Calculated properties

Within DFT (PBEsol), orthorhombic CsRbPdH2 (Cmcm) (remark: doubtful) is found to have a hole mass (harmonic mean over directions) of 3.199 m_e.
SnGeSi4N8 (Pm) was studied in DFT (PBEsol), where its hole mass (harmonic mean over directions) equals 1.197 m_e, its shear modulus (Hill average) equals 82.24 GPa, its Young's modulus (Hill average) equals 216.8 GPa, its highest zone-centre vibration of the computed cell equals 1056 cm⁻¹, its energy of mixing from GeSi2N4 and SnSi2N4 in the P21/m structure equals 23.20 meV/atom and its Poisson's ratio (Hill average) equals 0.318.
Within PBEsol+D3, an ultrathin sheet of monoclinic ordered SnS1.5Se0.5 (Cm) (1 monolayer) is found to have a hole mass (harmonic mean over directions) of 0.445 m_e.
Within v2-sregTM, monoclinic CdSnAt4 (P2_1/m) is found to have a hole mass (harmonic mean over directions) of 0.690 m_e.
Within LDA+U, MnAuO3 (P21/m) (remark: not the ground state) is found to have a hole mass (harmonic mean over directions) of 2.662 m_e and a largest spin moment on one atom of 3.777 μB.
Within r2SCAN+D3(BJ), monoclinic MgHg2Te3 (Cc) is found to have a hole mass (harmonic mean over directions) of 0.167 m_e.
monoclinic ordered Mg0.5Cd0.5S0.5Se0.5 (Cm) was studied in DFT (PBEsol), where its hole mass (harmonic mean over directions) equals 0.505 m_e, its shear modulus (Hill average) equals 15.79 GPa, its Young's modulus (Hill average) equals 43.13 GPa, its Poisson's ratio (Hill average) equals 0.366 and its longitudinal speed of sound in a polycrystal equals 4.285 km/s.
monoclinic ordered Hf0.5Zr0.5Mo2O8 (Pm) was studied in TM, where its hole mass (harmonic mean over directions) equals 2.861 m_e.